Simulation summary

1. SrCa2In2As4 [P1], Cm order: B3PW91 (remark: doubtful: it includes the strain energy of another functional's geometry) E − E(C2/m ordering) 18.47 meV/atom